Computed values

| compound | case | theory | remark | electron affinity (EA) [eV] |
|---|---|---|---|---|
| Bi₂Se₂Te | 2D slab, two layers, turned 180°, Se over Te | r2SCAN+D3(BJ) | - | 4.7 |
| InGaSeTe | 2D slab, two layers, parallel, Se over Te | r2SCAN+rVV10 | doubtful | 3.6 |